DFT results

compound	symmetry	case	theory	result	lab value
Cs$_{2}$SCl$_{4}$Br$_{2}$	I4/mmm	-	WC	mean electron effective mass 0.52 m_e	-
gadolinium vanadate	P2/c	in the GdTaO$_{4}$ lattice	GGA-PBEsol	largest spin moment on one atom 6.881 μB	-
CsZnInBr$_{2}$Cl$_{4}$	C2	-	HSE06	mean distance from Cl to its 2 nearest neighbours 2.505 Å; mean distance from Br to its 2 nearest neighbours 2.671 Å	-
cesium nitrate	R32	-	GGA-PBEsol	density 2.852 g/cm³; mean distance to the nearest neighbour 1.618 Å; lattice constant a 5.917 Å; lattice constant c 11.23 Å; mean distance from the Cs site to its 6 nearest neighbours 3.051 Å	CsNO3 (P31): density = 3.66 g/cm³ (298 K)
Ba$_{2}$ZnTe$_{2}$F$_{2}$	P$\bar{4}$m2	-	PBEsol+D3	formation energy -2.4 eV/atom	-
V$_{8}$NiPd$_{2}$Pt	C2/m	-	LDA	density of states within about 0.4 eV of the Fermi level 1.061 states/eV per atom	-
Mo3Ag	Immm	-	LDA	formation energy 0.4 eV/atom	-
Cd2Be3S3Se2	R3m	-	GGA-PBEsol	formation energy -0.7 eV/atom	-